H1 Li1 (space group Fm-3m, no. 225) (-2% strain applied along the [111] axis) was studied in HSE06@PBE, where its calculated smallest valence-to-conduction band gap at the same k-point equals 3.972 eV. KTlCl2 (space group P-3m1) (on the lattice of KTlBr2) was studied in DFT (r2SCAN), where its calculated smallest valence-to-conduction band gap at the same k-point equals 4.116 eV.